r2SCAN+D3(BJ)-ATM run on La3ScO6 (space group Amm2), neutral La vacancy (site 2 of 2), 30-atom cell (remark: doubtful) finished: net spin magnetization integrated over the cell = 3 μ_B
hybrid DFT (HSE06) run on ordered Cd0.5Zn0.5Se0.875Te0.125 (space group Pm), Au incorporated on the Zn sublattice (site 4 of 4), 1 out of 8 (remark: doubtful) finished: net spin magnetization integrated over the cell = 0.500 μ_B, largest atomic spin magnetic moment = 0.114 μ_B
rVV10 run on W2MoVTe8 (space group P3m1), neutral Te vacancy (site 2 of 8), 36-atom host supercell finished: net spin magnetization integrated over the cell = 4.999 μ_B, largest atomic spin magnetic moment = 1.752 μ_B
r2SCAN+rVV10 run on Na2Pd3O4 (space group Immm), neutral Na vacancy, 36-atom host supercell (remark: doubtful) finished: net spin magnetization integrated over the cell = 0.333 μ_B, largest atomic spin magnetic moment = 0.050 μ_B